Calculated properties

a-InGaZnO4 model prepared by cooling at 270 K/ps, O atom (bonded to 1 In and 2 Ga at 1.84 to 2.14 Å), melt-quench model no. 2, without defects by LAK on r2SCAN geometries (remark: such values missed their lab check; a learned potential made the glass) → ¹⁷O C_Q 4.54 MHz